DFT results

According to r2SCAN+rVV10 shifted to the HSE06 gap, Rb₂NpO₂Br₄ (No. 12) has a refractive index at 589 nm for light polarized at 40° to a of 1.76, a n at 589 nm along the indicatrix axis 47° from the crystallographic c axis of 1.89 and a n (E ∥ b, λ = 589 nm) of 1.93. At the r2SCAN+rVV10 level, Na2Cu2UTe4 (C2/m) shows a number of electrons in occupied 3d states per Cu atom of 9.8, a DOS-weighted average of E − EF over occupied Cu 3d states of -2.71 eV, a number of electrons in occupied 6d states per U atom of 2.6, a number of electrons in occupied 5f states per U atom of 3.0, a DOS-weighted average of E − EF over occupied U 5f states of -1.07 eV and a number of electrons in occupied 5s states per Te atom of 1.7. According to r2SCAN, PtIrO₄ (platinum iridium oxide) (No. 10) has an incompressibility of 244 GPa. According to r2SCAN+U shifted to the HSE06 gap, MgMn₃CrO₈ (magnesium manganese chromium oxide) (No. 8) has a refractive index at 589 nm for light polarized at 28° to a of 2.26, a n at 589 nm along the indicatrix axis 61° from the crystallographic c axis of 2.30 and a n (E ∥ b, λ = 589 nm) of 2.38. According to r2SCAN, intermetallic Co₂RhAl₃ (No. 123) has an imaginary part of the interband dielectric function at 3 eV of 10 and an imaginary part of the interband dielectric function at 5 eV of 7.3. According to r2SCAN+rVV10, Tl₂BiP₂S₇ (No. 15) has a band gap pressure coefficient of -73.2 meV/GPa, a calculated hydrostatic deformation potential of the gap (dE_g/dlnV) of 1.54 eV and a bulk modulus of 21.0 GPa. According to r2SCAN+rVV10, GaC₃H₇S₂ (No. 2) has a ΔHf of -0.2 eV atom⁻¹. At the r2SCAN+U level, Mg₆CoO₈ (magnesium cobalt oxide) (No. 225) shows a number of electrons in occupied 3d states per Co atom of 6.9, a centroid of the occupied Co 3d PDOS (E_VBM = 0) of -3.03 eV, a number of electrons in occupied 2p states per O atom of 5.4 and a centroid of the occupied O 2p PDOS (E_VBM = 0) of -1.99 eV. According to r2SCAN+rVV10 shifted to the HSE06 gap, Rb2NaCuCl6 (Fm-3m) has a direct optical absorption coefficient α at λ = 589 nm of 33 per μm and an ideal solar cell efficiency η (thickness L = 0.5 μm, direct absorption) of 25.5 %. According to r2SCAN+U, TlBi₂CrO₆ (thallium bismuth chromium oxide) (No. 146) has a net magnetic moment μ of 0.3 μB/atom. According to r2SCAN+rVV10, KTlTeSe₄ (No. 8) has an electron effective mass me* at 18° to [101] of 0.14 m_0, an effective electron mass at 21° to the c direction of 0.65 m_0 and an electron effective mass along [010] of 0.72 m_0. At the r2SCAN+rVV10 level, Na2Mg2(C2O4)3·2H2O (P21/c) shows a Pugh's ratio B/G of 2.11, a speed of sound (longitudinal) of 5.05 km/s, a S-wave velocity VS of 2.72 km/s, an average sound speed v_avg of 3.04 km/s, a Debye temp. of 409 K and a theoretical minimum κL of 1.2 W/m·K. At the r2SCAN+U level, Na₃UI₂Br₆ (No. 12) shows an average electron effective mass of 19.00 m_0. At the r2SCAN level, intermetallic Mg₂Rh₂In (No. 71) shows a number of electrons in occupied 4d states per Rh atom of 8.7, a DOS-weighted average of E − EF over occupied Rh 4d states of -1.99 eV, a number of electrons in occupied 5s states per In atom of 1.3, a DOS-weighted average of E − EF over occupied In 5s states of -6.01 eV, a number of electrons in occupied 5p states per In atom of 2.5 and a DOS-weighted average of E − EF over occupied In 5p states of -3.17 eV. At the r2SCAN level, Ge3O4 (P42/mbc) shows a Pugh's ratio B/G of 2.80, a speed of sound (longitudinal) of 5.03 km/s, a S-wave velocity VS of 2.48 km/s, an average sound speed v_avg of 2.78 km/s, a Debye temp. of 352 K and a theoretical minimum κL of 1.0 W/m·K. At the r2SCAN+U level, BaCe(CO3)2F (R-3m) shows a principal component of the electric field gradient at the fluorine site of 0.89 ×10²¹ V/m² and an electric field gradient asymmetry η at the fluorine nucleus of 0.00. According to HSE06, OsCl₃F (No. 51) has a calculated E_gap of 2.2 eV. At the r2SCAN level, intermetallic Mg₂Pd₃Ag₂ (No. 166) shows a CIE L* of 81, an a* (CIELAB colour) of 3, a color parameter b* of 6 and a chroma in the CIE L*a*b* colour space of 6. According to r2SCAN, pyrochlore Y₂Ti₂O₇ has a splitting of the top two valence bands of 0.00 eV. At the r2SCAN level, intermetallic Cr₂MnAl (No. 99) shows a CIE L* of 75, an a* (CIELAB colour) of 1, a color parameter b* of -1 and a chroma in the CIE L*a*b* colour space of 1. According to r2SCAN, Rh₄Zn₂GaGe (rhodium zinc gallium germanide) (No. 123) has a real part of the dielectric constant at a wavelength of 633 nm of 4.2 and an optical dielectric constant (imaginary part, 633 nm) of 18. According to r2SCAN, Sc₄C₂TeS (No. 187) has an abs(CQ) for S of 2.40 MHz and a highest nuclear quadrupole resonance frequency of sulfur of 1.20 MHz. At the r2SCAN+rVV10 level, BaIn₂Se₄ (barium indium selenide) (No. 66) shows a closest In–Se contact distance of 2.57 Å and a closest Ba–Se contact distance of 3.36 Å. At the r2SCAN+rVV10 level, C₁₇H₁₅N₃ (No. 2) shows a hull distance of 178 meV atom⁻¹, an energy of cohesion of 5.16 eV atom⁻¹ and a mass per unit volume of 1.40 g/cm³. According to r2SCAN+U, Rb₂CrPu₃O₁₂ (rubidium chromium plutonium oxide) (No. 12) has a μ0M of 0.31 T. According to r2SCAN, TbDy(PO₄)₂ (No. 119) has an electron effective mass in the ab plane of 1.5 m_0 and an electron effective mass along [001] of 2.0 m_0. At the r2SCAN level, fluorite PaO₂ shows a 6d-projected local density of states at the Fermi level per eV per protactinium atom of 0.20, a 5f-projected local density of states at the Fermi level per eV per protactinium atom of 1.66 and a 2p-projected local density of states at the Fermi level per eV per oxygen atom of 0.036. At the r2SCAN level, intermetallic CaPt₂GaSn (No. 129) shows an imaginary part of the interband dielectric function at 0.5 eV of 98, an imaginary part of the interband dielectric function at 0.75 eV of 42, an imaginary part of the interband dielectric function at 1 eV of 36, an imaginary part of the interband dielectric function at 1.25 eV of 27, an imaginary part of the interband dielectric function at 1.5 eV of 22 and an imaginary part of the interband dielectric function at 2 eV of 9.0. At the r2SCAN level, VFeB (Pmma) shows a 3d-projected local density of states at the Fermi level per eV per vanadium atom of 0.86, a 3d-projected local density of states at the Fermi level per eV per iron atom of 0.65 and a 2p-projected local density of states at the Fermi level per eV per boron atom of 0.091. According to r2SCAN+rVV10, RbTl₂SmBr₆ (rubidium thallium samarium bromide) (No. 146) (remark: 4f levels left out) has a calculated minimum direct band gap of 4.30 eV. At the r2SCAN level, BiVS₂ (bismuth vanadium sulfide) (No. 2) shows a shear modulus G of 20.3 GPa, an elastic modulus of 55.0 GPa, a Poisson's ratio (μ) of 0.36, a mass per unit volume of 6.17 g/cm³, a bulk modulus of 59.3 GPa and a universal elastic anisotropy index of 6.4. According to r2SCAN, RaCrTeO6 (C2) has a net magnetic moment μ of 0.0 μB/atom.